Calculated properties

[DFT (r2SCAN)] BaSrTiNbO6 (F-43m): calculated density = 5.934 g/cm³, ⟨d_NN⟩ = 2.167 angstrom, lattice constant a = 8.025 angstrom, Ti-site bond length averaged over the 6 nearest neighbours = 1.997 angstrom